Computed values

1. AgY4Mg3 [No. 123], (110) in-plane biaxial strain of -1.5%, no out-of-plane cell relaxation: rVV10 electronic DOS in a window of about ±0.2 eV centered on the Fermi energy 1.109 states/eV per atom
2. AgMg2SrSi [No. 107]: optPBE-vdW electronic DOS in a window of about ±0.2 eV centered on the Fermi energy 0.414 states/eV per atom
3. Ta5Ti2 [No. 139], (100) biaxial strain, ε = -3.6%: DFT (r2SCAN) electronic DOS in a window of about ±0.2 eV centered on the Fermi energy 1.534 states/eV per atom, E(ε) − E(0) 24.52 meV atom⁻¹, direction-averaged in-plane stress σ_ip (positive for tension) -5.064 GPa
4. delta2-molybdenum mononitride, shear strain of +1.8% between the [11-20] and [1-100] directions: optB88-vdW electronic DOS in a window of about ±0.2 eV centered on the Fermi energy 0.493 states/eV per atom, average v_F 6.637 10⁵ m/s, E(ε) − E(0) 1.825 meV atom⁻¹, shear component of the stress tensor 3.267 GPa
5. Ag6Ni [No. 166], fixed PdAg6 cell: DFT (r2SCAN) electronic DOS in a window of about ±0.2 eV centered on the Fermi energy 0.373 states/eV per atom
6. A15 PtCr3, 5 GPa: DFT-PBEsol electronic DOS in a window of about ±0.2 eV centered on the Fermi energy 1.381 states/eV per atom
7. PtZn8 [I4/mmm]: DFT (LDA) electronic DOS in a window of about ±0.2 eV centered on the Fermi energy 0.264 states/eV per atom
8. Cu3Ti [Pmmn]: DFT-PBEsol electronic DOS in a window of about ±0.2 eV centered on the Fermi energy 0.650 states/eV per atom
9. YbBiO2 [R-3m]: DFT (r2SCAN) electronic DOS in a window of about ±0.2 eV centered on the Fermi energy 0.258 states/eV per atom, average v_F 5.742 10⁵ m/s
10. diantimony tritelluride (Sb2Te3) [No. 166]: rev-vdW-DF2 (remark: doubtful) electronic DOS in a window of about ±0.2 eV centered on the Fermi energy 0.272 states/eV per atom
11. GaFe6Ge [No. 187], (0001) biaxial strain, ε = -3%: WC electronic DOS in a window of about ±0.2 eV centered on the Fermi energy 0.675 states/eV per atom, spin polarization around the Fermi energy -9.20 %, maximum spin magnetic moment on a single atom 2.141 μB, E(ε) − E(0) 28.94 meV atom⁻¹, direction-averaged in-plane stress σ_ip (positive for tension) -13.94 GPa
12. barium iron tantalate (Ba2FeTaO6) [No. 123], fixed Sr2FeTaO6 cell: DFT (r2SCAN) electronic DOS in a window of about ±0.2 eV centered on the Fermi energy 0.153 states/eV per atom, spin polarization around the Fermi energy -64.21 %